Calculated properties

| formula | symmetry | functional | remark | formation energy [eV per atom] |
|---|---|---|---|---|
| ZnBe4S2Se3 | Imm2 | PET-MAD-S 1.6 (machine-learned potential) | - | -1.01 |
| trigonal CdBeSeTe | P3m1 | LAK | doubtful: it includes the strain energy of another functional's geometry | -0.52 |